First-principles data

| Crystal | Symmetry | Case | Functional | Remark | Result | experimental value |
|---|---|---|---|---|---|---|
| hexagonal Ba2AuCuAs2 | P-6m2, no. 187 | - | OFR2 | - | near-Fermi-level density of states (DOS, window half-width ≈ 0.2 eV) 0.097 states/eV per atom | - |
| rhombohedral Hf2MnFe3 | R-3m, no. 166 | - | GGA-PBEsol | - | near-Fermi-level density of states (DOS, window half-width ≈ 0.2 eV) 0.988 states/eV per atom; degree of spin polarisation around EF 19.23 %; highest spin magnetic moment among all atomic sites 1.591 μB | - |
| CoPd3 | R-3m | at 10 GPa | OFR2 | - | near-Fermi-level density of states (DOS, window half-width ≈ 0.2 eV) 0.967 states/eV per atom; mean magnitude of the group velocity on the Fermi surface 3.843 10⁵ m/s; degree of spin polarisation around EF -43.52 %; highest spin magnetic moment among all atomic sites 2.021 μB | CoPd3 (phase not stated) at ambient pressure: ordered moment 2 μB (for Co, neutron diffraction) |
| Mo3W3Si2 | R32 | -1% biaxial strain in the (0001) plane | GGA-PBEsol | doubtful | near-Fermi-level density of states (DOS, window half-width ≈ 0.2 eV) 0.445 states/eV per atom | - |
| Ta2Mn3Co | R-3m | - | LDA | - | near-Fermi-level density of states (DOS, window half-width ≈ 0.2 eV) 1.075 states/eV per atom | - |
| Ca2TaCo4Si3 | P-4m2 | on the lattice of Ca2TaIr4Si3 | MS-B86bl | - | near-Fermi-level density of states (DOS, window half-width ≈ 0.2 eV) 0.714 states/eV per atom | - |
| TaMo2S3Se3 | Cm | - | rVV10 | - | near-Fermi-level density of states (DOS, window half-width ≈ 0.2 eV) 0.342 states/eV per atom | - |
| trigonal ZrTaS2Te2 | P3m1, no. 156 | - | HSE06+D3(BJ) | - | near-Fermi-level density of states (DOS, window half-width ≈ 0.2 eV) 0.406 states/eV per atom | - |
| orthorhombic K2BaIrO5 | Immm, no. 71 | - | SCAN | - | near-Fermi-level density of states (DOS, window half-width ≈ 0.2 eV) 0.665 states/eV per atom | - |
| rhombohedral Au2NiSn | R3m, no. 160 | +5.4% [1-100]/[0001] shear strain | HISS | - | near-Fermi-level density of states (DOS, window half-width ≈ 0.2 eV) 0.335 states/eV per atom; mean magnitude of the group velocity on the Fermi surface 9.573 10⁵ m/s; strain energy Es 2.413 meV atom⁻¹; shear stress 0.764 GPa | - |
| Co6BSiGe | P-6 | no spin | GGA-PBEsol | - | near-Fermi-level density of states (DOS, window half-width ≈ 0.2 eV) 1.607 states/eV per atom; energy relative to the ferromagnetically initialized state 32.94 meV per Co atom | - |
| TiTaRe3 | Fmm2 | - | WC | - | near-Fermi-level density of states (DOS, window half-width ≈ 0.2 eV) 0.632 states/eV per atom | - |
| Cu3Au-type VIr3 | - | - | LDA (VWN) | - | near-Fermi-level density of states (DOS, window half-width ≈ 0.2 eV) 0.573 states/eV per atom; mean magnitude of the group velocity on the Fermi surface 4.684 10⁵ m/s | - |
| orthorhombic ZrTa2C | Cmmm, no. 65 | - | SG4 | - | near-Fermi-level density of states (DOS, window half-width ≈ 0.2 eV) 0.486 states/eV per atom; mean magnitude of the group velocity on the Fermi surface 3.725 10⁵ m/s | - |
| tetragonal Sc4Pt3Zn | P4/mmm, no. 123 | biaxially strained by -1.6% in the (001) plane | SG4 | - | near-Fermi-level density of states (DOS, window half-width ≈ 0.2 eV) 0.640 states/eV per atom; mean biaxial stress (tension positive) -3.142 GPa | - |
| orthorhombic ZrSi4C3Ge2 | Imm2, no. 44 | - | rev-vdW-DF2 | - | near-Fermi-level density of states (DOS, window half-width ≈ 0.2 eV) 0.264 states/eV per atom | - |
| orthorhombic TaNbB3 | Amm2, no. 38 | +1.5% strain along the [010] axis, no transverse cell relaxation | TM | - | near-Fermi-level density of states (DOS, window half-width ≈ 0.2 eV) 0.271 states/eV per atom | - |
| orthorhombic GeSeTe | Immm, no. 71 | 1.5 GPa | r2SCAN+D3(BJ) | - | near-Fermi-level density of states (DOS, window half-width ≈ 0.2 eV) 0.199 states/eV per atom | - |
| tetragonal TaV2Ge2 | P4/mbm, no. 127 | +1% strain applied along the [100] axis | r²SCAN | - | near-Fermi-level density of states (DOS, window half-width ≈ 0.2 eV) 0.673 states/eV per atom; strain energy Es -1.886 meV atom⁻¹; σ_uniaxial (tensile > 0) -1.133 GPa | - |
| orthorhombic IrB | Cmcm, no. 63 | - | M11-L | - | near-Fermi-level density of states (DOS, window half-width ≈ 0.2 eV) 0.112 states/eV per atom | - |
| tetragonal Hf3Ga2 | P4/mbm, no. 127 | cell parameters taken from Hf3Si2 | r2SCAN+SOC | - | near-Fermi-level density of states (DOS, window half-width ≈ 0.2 eV) 0.986 states/eV per atom | - |
| famatinite-type Cu3AsSe4 | - | +1.8% [100]/[001] shear strain | r²SCAN | - | near-Fermi-level density of states (DOS, window half-width ≈ 0.2 eV) 0.258 states/eV per atom; strain energy Es 0.767 meV atom⁻¹; shear stress 0.637 GPa | - |
| tetragonal MnNi6Cu | P4/mmm, no. 123 | - | GGA-PBEsol | - | near-Fermi-level density of states (DOS, window half-width ≈ 0.2 eV) 1.299 states/eV per atom; degree of spin polarisation around EF -18.52 %; polycrystalline shear modulus in the Voigt-Reuss-Hill approximation 98.77 GPa; Hill-averaged Young's modulus 254.6 GPa; elastic stiffness c11 276.5 GPa; elastic stiffness c12 170.7 GPa | - |
| Sr2TaO4 | I4/mmm | +3% uniaxial strain along [100], other dimensions held | r²SCAN | - | near-Fermi-level density of states (DOS, window half-width ≈ 0.2 eV) 0.359 states/eV per atom; strain energy Es 10.80 meV atom⁻¹; σ_uniaxial (tensile > 0) 7.747 GPa | - |
| La2Ag2Cu | C2/m | - | GGA-PBEsol | - | near-Fermi-level density of states (DOS, window half-width ≈ 0.2 eV) 0.793 states/eV per atom | - |
| Ba3BiO | Pm-3m | +2% biaxial strain in the (111) plane, other dimensions held | r²SCAN | - | near-Fermi-level density of states (DOS, window half-width ≈ 0.2 eV) 0.549 states/eV per atom; strain energy Es 6.593 meV atom⁻¹; mean biaxial stress (tension positive) 1.734 GPa | - |
| tetragonal CaRh2Sn7 | I4/mmm, no. 139 | - | HSE | - | near-Fermi-level density of states (DOS, window half-width ≈ 0.2 eV) 0.341 states/eV per atom | - |
| Nb6MoPd | Cmmm | at 12 GPa | LDA | - | near-Fermi-level density of states (DOS, window half-width ≈ 0.2 eV) 0.782 states/eV per atom | - |
| C15 NbCo2 | Fd-3m | -2.4% uniaxial strain along [111] | r²SCAN | - | near-Fermi-level density of states (DOS, window half-width ≈ 0.2 eV) 1.450 states/eV per atom; strain energy Es 8.711 meV atom⁻¹; σ_uniaxial (tensile > 0) -9.391 GPa | - |
| BaCu2AlS4 | I-42m | - | r²SCAN | - | near-Fermi-level density of states (DOS, window half-width ≈ 0.2 eV) 0.482 states/eV per atom | - |
| Mg4Pd2GaAl | P-6m2 | - | mBEEF | - | near-Fermi-level density of states (DOS, window half-width ≈ 0.2 eV) 0.311 states/eV per atom | - |
| tetragonal HfFeBC | P4/nmm, no. 129 | biaxially strained by +3% in the (001) plane | GGA-PBEsol | not the ground state | near-Fermi-level density of states (DOS, window half-width ≈ 0.2 eV) 0.392 states/eV per atom; degree of spin polarisation around EF -56.01 %; highest spin magnetic moment among all atomic sites 1.356 μB; MAE per atom (> 0 for easy axis) 0.061 meV atom⁻¹; MAE density (easy axis if positive) 0.916 MJ/m³; orbital magnetic moment μL of the most magnetic species 0.049 μB | - |